DFT results

formula	system	method	average Ca-N bond distance [Å]	average Ca-B bond distance [Å]	shortest intermolecular H···H distance [Å]	minimum intermolecular C–B distance [Å]	minimum intermolecular C–H distance [Å]
solid Ca(tmeda)(C2H12B2N)2 (C2H12B2N has SMILES [BH3-][N+]([BH3-])(C)C)	molecular crystal, space group P21/c, 4 formula units per primitive cell	rev-vdW-DF2	2.581	2.768	2.14	3.44	2.76